Computed values

| compound | system | functional | remark | result |
|---|---|---|---|---|
| F segregated at the Σ7 (321)[-111] symmetric tilt grain boundary in fcc Cu | solute coverage of one atom per 0.96 nm² | PBEsol | only its sign in r2SCAN was checked against measurements | Rice-Wang ΔW<sub>sep</sub> per solute, no solute migration to a better surface site after cleavage (< 0 embrittling) -1.76 eV |
| Si substituting for Ni at the coincidence interface of NiAl(110) with Si-terminated 3C-SiC(111) | 1 solute per 1.16 nm², 10:14 surface unit cell match, twist angle 10.9°, SiC strain 1.4% and -0.6% | RPBE | the same calculation in r2SCAN missed its lab check; an idealized interface, with no sites tried inside the SiC; includes a transfer of charge that parted faces wouldn't have | Δ(2γ_int) per solute atom in the Rice-Wang model, solute on the SiC fracture surface (negative = embrittling) -1.18 eV |
| grain-boundary Cu in bcc Ta, S3 (111)[1-10] symmetric tilt boundary | solute coverage of one atom per 0.76 nm² | r2SCAN | only its sign was checked against measurements; the host has moments that may be an artifact | Rice-Wang change in cleavage work per impurity atom (negative when embrittling), impurity at its minimum-energy site on either cleaved surface 0.02 eV; solute-induced change in work of separation, with the solute at its most stable site on either fracture surface 0.00 J/m² |
| Hf at the Σ7 (321)[-111] symmetric tilt grain boundary in bcc Mo | solute coverage of one atom per 0.93 nm² | RPBE | only its sign in r2SCAN was checked against measurements | Rice-Wang change in cleavage work per impurity atom (negative when embrittling), impurity at its minimum-energy site on either cleaved surface 0.15 eV |
| tetragonal MoSi<sub>2</sub>(110)/β-Si<sub>3</sub>N<sub>4</sub>(0001) coincidence interface with Mn substituting for Si | 1 solute per 0.53 nm², 3:1 surface unit cell match, twist angle 29.9°, Si<sub>3</sub>N<sub>4</sub> strain 3.1% and 2.8% | RPBE | the same calculation in r2SCAN missed its lab check; an idealized interface, with no sites tried inside the Si3N4; the fracture surfaces are metastable; includes a transfer of charge that parted faces wouldn't have | Δ(2γ_int) per solute atom in the Rice-Wang model, solute on the Si<sub>3</sub>N<sub>4</sub> fracture surface (negative = embrittling) 0.51 eV |
| tungsten substituted for silicon at the coincidence interface between silicon-terminated CoSi<sub>2</sub>(111) and nitrogen-terminated WC-structured TaN(0001) | 1 solute per 0.86 nm², 7:12 surface unit cell match, twist angle 10.9°, TaN strain -2.2% and -2.2% | RPBE | the same calculation in r2SCAN missed its lab check; an idealized interface, with no sites tried inside the TaN; a lower structure may exist; the clean interface may be only metastable; the conductor would break within itself first; the fracture surfaces are metastable | Δ(2γ_int) per solute atom in the Rice-Wang model, solute on the TaN fracture surface (negative = embrittling) 0.77 eV |
| (21-31) twin in hcp Ru doped with Cr at the boundary | solute coverage of one atom per 0.93 nm² | RPBE | only its sign in r2SCAN was checked against measurements | Rice-Wang ΔW<sub>sep</sub> per solute, no solute migration to a better surface site after cleavage (< 0 embrittling) 0.23 eV |
| Zn-segregated Mo(110)/Ru(0001) coincidence interface | one impurity atom per 1.05 nm², near-coincidence match of 15:16 surface cells, in-plane rotation 24.7°, misfit accommodated by straining the ruthenium 3% and 0.9% | r2SCAN | this method missed its lab check; an idealized interface, with no sites tried inside the Ru | solute-induced change in the work of separation per solute atom in the Rice-Wang model, solute on the Mo side after fracture (negative = embrittling) -0.55 eV; solute-induced change in work of separation, with the solute on the Mo side after fracture -0.08 J/m² |
| N at the Ir(111)/β-Si<sub>3</sub>N<sub>4</sub>(0001) coincidence interface | 1 solute per 1.60 nm², 25:3 surface unit cell match, twist angle 30°, Si<sub>3</sub>N<sub>4</sub> strain 3.2% and 3.2% | PBEsol | the same calculation in r2SCAN missed its lab check; an idealized interface, with no sites tried inside the Si3N4; may include a gain of the host's own; the fracture surfaces are metastable | solute-induced change in the work of separation per solute atom in the Rice-Wang model, solute on the Ir side after fracture (negative = embrittling) -0.28 eV |
| Zr at the Ru(0001)/β-Si<sub>3</sub>N<sub>4</sub>(0001) coincidence interface | 1 solute per 1.58 nm², 25:3 surface unit cell match, twist angle 30°, Si<sub>3</sub>N<sub>4</sub> strain 2.6% and 2.6% | PBEsol | the same calculation in r2SCAN missed its lab check; an idealized interface, with no sites tried inside the Si3N4; the fracture surfaces are metastable; includes a transfer of charge that parted faces wouldn't have | Δ(2γ_int) per solute atom in the Rice-Wang model, solute on the Si<sub>3</sub>N<sub>4</sub> fracture surface (negative = embrittling) 0.14 eV |
| Zn substituting for Al at the Σ5 (310)[001] symmetric tilt grain boundary in CsCl-type RhAl | one solute atom per 0.84 nm² | RPBE | not checked against measurements | Rice-Wang change in cleavage work per impurity atom (negative when embrittling), impurity at its minimum-energy site on either cleaved surface -0.21 eV |
| Mn-segregated Ir(111)/Ti(0001) coincidence interface | one impurity atom per 1.02 nm², near-coincidence match of 16:13 surface cells, in-plane rotation 13.9°, misfit accommodated by straining the titanium 2.7% and 2.7% | RPBE | the same calculation in r2SCAN missed its lab check; an idealized interface, with no sites tried inside the Ti; the interface's composition is only metastable; a lower structure may exist; the conductor would break within itself first | solute-induced change in the work of separation per solute atom in the Rice-Wang model, solute on the Ir side after fracture (negative = embrittling) -0.01 eV |
| interstitial H at the Si-terminated NiSi<sub>2</sub>(111)/N-terminated TiN(111) coincidence interface | 1 solute per 0.88 nm², 7:12 surface unit cell match, twist angle 10.9°, TiN strain -2.8% and -2.8% | RPBE | the same calculation in r2SCAN missed its lab check; an idealized interface, with no sites tried inside the TiN; the conductor would break within itself first; the fracture surfaces are metastable | Δ(2γ_int) per solute atom in the Rice-Wang model, solute on the NiSi<sub>2</sub> fracture surface (negative = embrittling) -0.71 eV |
| interstitial C at the coincidence interface of C54 TiSi2(001) with N-terminated wurtzite AlN(000-1) | one solute atom per 0.79 nm², matched at 4:9 surface cells, rotated by 0.1°, AlN strained by 2.5% and 1.9%, with a the shortest axis and c the longest | PBEsol | the same calculation in r2SCAN missed its lab check; an idealized interface, with no sites tried inside the AlN; the fracture surfaces are metastable; the conductor would break within itself first | Δ(2γ_int) per solute atom in the Rice-Wang model, solute on the TiSi<sub>2</sub> fracture surface (negative = embrittling) -0.13 eV |
| indium at the coincidence-lattice interface of molybdenum (110) with the nitrogen-terminated (111) face of TiN | 1 solute per 0.98 nm², 14:13 surface unit cell match, twist angle 0.8°, TiN strain 0.2% and -2.7% | PBEsol | the same calculation in r2SCAN missed its lab check; an idealized interface, with no sites tried inside the TiN; the fracture surfaces are metastable | Δ(2γ_int) per solute atom in the Rice-Wang model, solute on the TiN fracture surface (negative = embrittling) -2.18 eV |
| B at the Σ11 symmetric tilt grain boundary of bcc W with boundary plane (113) and tilt axis [1-10] | solute coverage of one atom per 1.00 nm² | PBEsol | only its sign in r2SCAN was checked against measurements | Rice-Wang ΔW<sub>sep</sub> per solute, no solute migration to a better surface site after cleavage (< 0 embrittling) 0.82 eV |